compound & space group & method & E$_{mix}$ (ref. Ba$_{2}$LiCuAs$_{2}$ and Ba$_{2}$CuAgAs$_{2}$, both Amm2) [meV/atom] \\
\hline
Ba4LiCu2AgAs4 & Cm & hybrid DFT (HSE06) & -8.182 \\